Simulation summary

Q: What does G0W0 from r²SCAN give for Y4Te3I [Cmmm, no. 65] (start: r²SCAN)?
A: The hot-electron lifetime at 2 eV (G0W0) is 3.0 fs, the mean free path for inelastic scattering of 2 eV electrons at the G0W0 level is 0.9 nm, the τh at 2 eV (G₀W₀) is 1.8 fs, the inelastic mean free path (IMFP) of 2 eV holes from G₀W₀ is 1.0 nm and the mean free path for inelastic scattering of 5 eV electrons at the G0W0 level is 0.4 nm.

Q: What does G0W0 from r²SCAN give for Ti3O [R-3c, no. 167] (start: r²SCAN)?
A: The hot-electron lifetime at 2 eV (G0W0) is 3.7 fs, the mean free path for inelastic scattering of 2 eV electrons at the G0W0 level is 0.8 nm, the τh at 2 eV (G₀W₀) is 3.3 fs, the inelastic mean free path (IMFP) of 2 eV holes from G₀W₀ is 0.6 nm and the mean free path for inelastic scattering of 5 eV electrons at the G0W0 level is 0.4 nm.

Task: estimate the G0W0 from r²SCAN result for CuLiSi [P63/mmc, no. 194].
Answer: hot-electron lifetime at 2 eV (G0W0) 11.0 fs, mean free path for inelastic scattering of 2 eV electrons at the G0W0 level 9.2 nm, mean free path for inelastic scattering of 5 eV electrons at the G0W0 level 2.3 nm, τh at 2 eV (G₀W₀) 9.0 fs and inelastic mean free path (IMFP) of 2 eV holes from G₀W₀ 6.8 nm

Q: What does G0W0 from r²SCAN give for CuPd2Ti3O [Fd-3m, no. 227] (start: r²SCAN)?
A: The hot-electron lifetime at 2 eV (G0W0) is 2.3 fs, the mean free path for inelastic scattering of 2 eV electrons at the G0W0 level is 0.2 nm, the τh at 2 eV (G₀W₀) is 6.9 fs, the inelastic mean free path (IMFP) of 2 eV holes from G₀W₀ is 0.7 nm and the mean free path for inelastic scattering of 5 eV electrons at the G0W0 level is 0.3 nm.

Task: estimate the G0W0 from r²SCAN result for Ti3LiN4 [Pm-3m, no. 221].
Answer: hot-electron lifetime at 2 eV (G0W0) 7.0 fs, mean free path for inelastic scattering of 2 eV electrons at the G0W0 level 2.5 nm, mean free path for inelastic scattering of 5 eV electrons at the G0W0 level 1.2 nm, τh at 2 eV (G₀W₀) 12.6 fs and inelastic mean free path (IMFP) of 2 eV holes from G₀W₀ 5.9 nm

Task: estimate the G0W0 from r²SCAN result for TaLuC2 [R-3m, no. 166].
Answer: hot-electron lifetime at 2 eV (G0W0) 14.7 fs, mean free path for inelastic scattering of 2 eV electrons at the G0W0 level 8.6 nm, mean free path for inelastic scattering of 5 eV electrons at the G0W0 level 2.3 nm, τh at 2 eV (G₀W₀) 10.5 fs and inelastic mean free path (IMFP) of 2 eV holes from G₀W₀ 4.8 nm

Task: estimate the G0W0 from r²SCAN result for Sn3Se4 [R-3m, no. 166] (start: r²SCAN).
Answer: hot-electron lifetime at 2 eV (G0W0) 15.0 fs, mean free path for inelastic scattering of 2 eV electrons at the G0W0 level 6.5 nm, τh at 2 eV (G₀W₀) 5.1 fs, inelastic mean free path (IMFP) of 2 eV holes from G₀W₀ 2.5 nm and mean free path for inelastic scattering of 5 eV electrons at the G0W0 level 1.1 nm

Q: What does G0W0 from r²SCAN give for Au4Cd3Zn [Cmmm]?
A: The hot-electron lifetime at 2 eV (G0W0) is 20.5 fs, the mean free path for inelastic scattering of 2 eV electrons at the G0W0 level is 25.3 nm, the mean free path for inelastic scattering of 5 eV electrons at the G0W0 level is 4.9 nm, the τh at 2 eV (G₀W₀) is 14.4 fs and the inelastic mean free path (IMFP) of 2 eV holes from G₀W₀ is 16.7 nm.

Q: What does G0W0 from r²SCAN give for MoTaN [P4/nmm, no. 129]?
A: The hot-electron lifetime at 2 eV (G0W0) is 13.7 fs, the mean free path for inelastic scattering of 2 eV electrons at the G0W0 level is 5.3 nm, the mean free path for inelastic scattering of 5 eV electrons at the G0W0 level is 1.0 nm, the τh at 2 eV (G₀W₀) is 13.1 fs and the inelastic mean free path (IMFP) of 2 eV holes from G₀W₀ is 5.0 nm.

Q: What does G0W0 from r²SCAN give for AlV5Ti3 [Imm2, no. 44] (start: r²SCAN)?
A: The hot-electron lifetime at 2 eV (G0W0) is 4.5 fs, the mean free path for inelastic scattering of 2 eV electrons at the G0W0 level is 0.8 nm, the τh at 2 eV (G₀W₀) is 2.3 fs, the inelastic mean free path (IMFP) of 2 eV holes from G₀W₀ is 0.5 nm and the mean free path for inelastic scattering of 5 eV electrons at the G0W0 level is 0.4 nm.

Task: estimate the G0W0 from r²SCAN result for InNiSc2 [Fm-3m, no. 225] (start: r²SCAN).
Answer: hot-electron lifetime at 2 eV (G0W0) 4.5 fs, mean free path for inelastic scattering of 2 eV electrons at the G0W0 level 1.5 nm, τh at 2 eV (G₀W₀) 2.9 fs, inelastic mean free path (IMFP) of 2 eV holes from G₀W₀ 0.4 nm and mean free path for inelastic scattering of 5 eV electrons at the G0W0 level 0.5 nm

Q: What does G0W0 from r²SCAN give for Al4Zn [R-3m, no. 166]?
A: The hot-electron lifetime at 2 eV (G0W0) is 16.1 fs, the mean free path for inelastic scattering of 2 eV electrons at the G0W0 level is 23.4 nm, the mean free path for inelastic scattering of 5 eV electrons at the G0W0 level is 4.7 nm, the τh at 2 eV (G₀W₀) is 11.3 fs and the inelastic mean free path (IMFP) of 2 eV holes from G₀W₀ is 14.3 nm.

Q: What does G0W0 from r²SCAN give for Ag5Te4 [Pmm2, no. 25] (start: r²SCAN)?
A: The hot-electron lifetime at 2 eV (G0W0) is 14.8 fs, the mean free path for inelastic scattering of 2 eV electrons at the G0W0 level is 5.7 nm, the τh at 2 eV (G₀W₀) is 1.9 fs, the inelastic mean free path (IMFP) of 2 eV holes from G₀W₀ is 0.7 nm and the mean free path for inelastic scattering of 5 eV electrons at the G0W0 level is 0.9 nm.

Q: What does G0W0 from r²SCAN give for TiWC2 [R-3m]?
A: The hot-electron lifetime at 2 eV (G0W0) is 7.9 fs, the mean free path for inelastic scattering of 2 eV electrons at the G0W0 level is 3.1 nm, the mean free path for inelastic scattering of 5 eV electrons at the G0W0 level is 0.8 nm, the τh at 2 eV (G₀W₀) is 11.6 fs and the inelastic mean free path (IMFP) of 2 eV holes from G₀W₀ is 7.2 nm.

Q: What does G0W0 from r²SCAN give for BiSb [Imm2, no. 44]?
A: The hot-electron lifetime at 2 eV (G0W0) is 16.9 fs, the mean free path for inelastic scattering of 2 eV electrons at the G0W0 level is 24.0 nm, the mean free path for inelastic scattering of 5 eV electrons at the G0W0 level is 2.4 nm, the τh at 2 eV (G₀W₀) is 17.4 fs and the inelastic mean free path (IMFP) of 2 eV holes from G₀W₀ is 16.9 nm.

Q: What does G0W0 from r²SCAN give for Zn2Au [P-62m, no. 189] (start: r²SCAN)?
A: The hot-electron lifetime at 2 eV (G0W0) is 17.7 fs, the mean free path for inelastic scattering of 2 eV electrons at the G0W0 level is 16.3 nm, the τh at 2 eV (G₀W₀) is 11.7 fs, the inelastic mean free path (IMFP) of 2 eV holes from G₀W₀ is 11.2 nm and the mean free path for inelastic scattering of 5 eV electrons at the G0W0 level is 3.7 nm.

Q: What does G0W0 from r²SCAN give for Nb2Ta4C5 [C2/m, no. 12]?
A: The hot-electron lifetime at 2 eV (G0W0) is 9.4 fs, the mean free path for inelastic scattering of 2 eV electrons at the G0W0 level is 3.6 nm, the mean free path for inelastic scattering of 5 eV electrons at the G0W0 level is 0.7 nm, the τh at 2 eV (G₀W₀) is 11.4 fs and the inelastic mean free path (IMFP) of 2 eV holes from G₀W₀ is 5.3 nm.

Task: estimate the G0W0 from r²SCAN result for In3AsS2 [Immm, no. 71].
Answer: hot-electron lifetime at 2 eV (G0W0) 7.7 fs, mean free path for inelastic scattering of 2 eV electrons at the G0W0 level 5.7 nm, mean free path for inelastic scattering of 5 eV electrons at the G0W0 level 1.8 nm, τh at 2 eV (G₀W₀) 14.7 fs and inelastic mean free path (IMFP) of 2 eV holes from G₀W₀ 6.7 nm

Task: estimate the G0W0 from r²SCAN result for Bi2As [Imma, no. 74] (start: r²SCAN).
Answer: hot-electron lifetime at 2 eV (G0W0) 9.5 fs, mean free path for inelastic scattering of 2 eV electrons at the G0W0 level 8.9 nm, τh at 2 eV (G₀W₀) 10.6 fs, inelastic mean free path (IMFP) of 2 eV holes from G₀W₀ 7.0 nm and mean free path for inelastic scattering of 5 eV electrons at the G0W0 level 1.7 nm

Q: What does G0W0 from r²SCAN give for Lu2PSe [I41/amd, no. 141] (start: r²SCAN)?
A: The hot-electron lifetime at 2 eV (G0W0) is 8.5 fs, the mean free path for inelastic scattering of 2 eV electrons at the G0W0 level is 5.5 nm, the τh at 2 eV (G₀W₀) is 14.7 fs, the inelastic mean free path (IMFP) of 2 eV holes from G₀W₀ is 6.4 nm and the mean free path for inelastic scattering of 5 eV electrons at the G0W0 level is 0.9 nm.

Task: estimate the G0W0 from r²SCAN result for Y4ON3 [Pm-3m, no. 221].
Answer: hot-electron lifetime at 2 eV (G0W0) 5.0 fs, mean free path for inelastic scattering of 2 eV electrons at the G0W0 level 4.0 nm, mean free path for inelastic scattering of 5 eV electrons at the G0W0 level 0.9 nm, τh at 2 eV (G₀W₀) 30.6 fs and inelastic mean free path (IMFP) of 2 eV holes from G₀W₀ 10.6 nm

Task: estimate the G0W0 from r²SCAN result for Zr5BrCl3 [P3m1, no. 156] (start: r²SCAN).
Answer: hot-electron lifetime at 2 eV (G0W0) 4.4 fs, mean free path for inelastic scattering of 2 eV electrons at the G0W0 level 1.7 nm, τh at 2 eV (G₀W₀) 4.8 fs, inelastic mean free path (IMFP) of 2 eV holes from G₀W₀ 0.6 nm and mean free path for inelastic scattering of 5 eV electrons at the G0W0 level 0.4 nm

Task: estimate the G0W0 from r²SCAN result for InPt [Pm-3m, no. 221].
Answer: hot-electron lifetime at 2 eV (G0W0) 17.0 fs, mean free path for inelastic scattering of 2 eV electrons at the G0W0 level 16.9 nm, mean free path for inelastic scattering of 5 eV electrons at the G0W0 level 4.6 nm, τh at 2 eV (G₀W₀) 11.3 fs and inelastic mean free path (IMFP) of 2 eV holes from G₀W₀ 6.1 nm

Q: What does G0W0 from r²SCAN give for PdTe3 [R-3m, no. 166]?
A: The hot-electron lifetime at 2 eV (G0W0) is 5.4 fs, the mean free path for inelastic scattering of 2 eV electrons at the G0W0 level is 4.4 nm, the mean free path for inelastic scattering of 5 eV electrons at the G0W0 level is 3.0 nm, the τh at 2 eV (G₀W₀) is 6.2 fs and the inelastic mean free path (IMFP) of 2 eV holes from G₀W₀ is 3.8 nm.

Q: What does G0W0 from r²SCAN give for SnCu3 [Pm-3m, no. 221]?
A: The hot-electron lifetime at 2 eV (G0W0) is 14.1 fs, the mean free path for inelastic scattering of 2 eV electrons at the G0W0 level is 17.1 nm, the mean free path for inelastic scattering of 5 eV electrons at the G0W0 level is 4.8 nm, the τh at 2 eV (G₀W₀) is 20.8 fs and the inelastic mean free path (IMFP) of 2 eV holes from G₀W₀ is 6.6 nm.

Q: What does G0W0 from r²SCAN give for OsGe2 [C2/m, no. 12] (start: r²SCAN)?
A: The hot-electron lifetime at 2 eV (G0W0) is 16.4 fs, the mean free path for inelastic scattering of 2 eV electrons at the G0W0 level is 8.0 nm, the τh at 2 eV (G₀W₀) is 19.7 fs, the inelastic mean free path (IMFP) of 2 eV holes from G₀W₀ is 6.4 nm and the mean free path for inelastic scattering of 5 eV electrons at the G0W0 level is 2.5 nm.

Q: What does G0W0 from r²SCAN give for PdAu3H [P3m1]?
A: The hot-electron lifetime at 2 eV (G0W0) is 13.5 fs, the mean free path for inelastic scattering of 2 eV electrons at the G0W0 level is 16.1 nm, the mean free path for inelastic scattering of 5 eV electrons at the G0W0 level is 3.2 nm, the τh at 2 eV (G₀W₀) is 12.6 fs and the inelastic mean free path (IMFP) of 2 eV holes from G₀W₀ is 3.3 nm.

Q: What does G0W0 from r²SCAN give for AlZn2Hf [P4/mmm, no. 123] (start: r²SCAN)?
A: The hot-electron lifetime at 2 eV (G0W0) is 10.9 fs, the mean free path for inelastic scattering of 2 eV electrons at the G0W0 level is 7.8 nm, the τh at 2 eV (G₀W₀) is 6.1 fs, the inelastic mean free path (IMFP) of 2 eV holes from G₀W₀ is 4.3 nm and the mean free path for inelastic scattering of 5 eV electrons at the G0W0 level is 1.8 nm.

Task: estimate the G0W0 from r²SCAN result for W3Nb [Fm-3m, no. 225].
Answer: hot-electron lifetime at 2 eV (G0W0) 24.2 fs, mean free path for inelastic scattering of 2 eV electrons at the G0W0 level 19.8 nm, mean free path for inelastic scattering of 5 eV electrons at the G0W0 level 1.8 nm, τh at 2 eV (G₀W₀) 11.3 fs and inelastic mean free path (IMFP) of 2 eV holes from G₀W₀ 5.1 nm

Task: estimate the G0W0 from r²SCAN result for Sn4As [R-3m, no. 166] (start: r²SCAN).
Answer: hot-electron lifetime at 2 eV (G0W0) 9.1 fs, mean free path for inelastic scattering of 2 eV electrons at the G0W0 level 13.6 nm, τh at 2 eV (G₀W₀) 8.2 fs, inelastic mean free path (IMFP) of 2 eV holes from G₀W₀ 7.5 nm and mean free path for inelastic scattering of 5 eV electrons at the G0W0 level 2.8 nm

Q: What does G0W0 from r²SCAN give for Cu3AsS2 [Imm2, no. 44]?
A: The hot-electron lifetime at 2 eV (G0W0) is 6.8 fs, the mean free path for inelastic scattering of 2 eV electrons at the G0W0 level is 4.3 nm, the mean free path for inelastic scattering of 5 eV electrons at the G0W0 level is 2.1 nm, the τh at 2 eV (G₀W₀) is 2.5 fs and the inelastic mean free path (IMFP) of 2 eV holes from G₀W₀ is 0.4 nm.

Q: What does G0W0 from r²SCAN give for Au5LiSi [P4/mmm, no. 123]?
A: The hot-electron lifetime at 2 eV (G0W0) is 14.4 fs, the mean free path for inelastic scattering of 2 eV electrons at the G0W0 level is 15.8 nm, the mean free path for inelastic scattering of 5 eV electrons at the G0W0 level is 3.0 nm, the τh at 2 eV (G₀W₀) is 14.4 fs and the inelastic mean free path (IMFP) of 2 eV holes from G₀W₀ is 10.9 nm.